1. NbMo2WIr8Al4 in I4/mmm, tetragonal: PBEsol density of states within about 0.4 eV of the Fermi energy 0.350 states/eV per atom, formation energy referenced to the P4/mmm phases of MoWIr4Al2 and NbMoIr4Al2 -7.274 meV atom⁻¹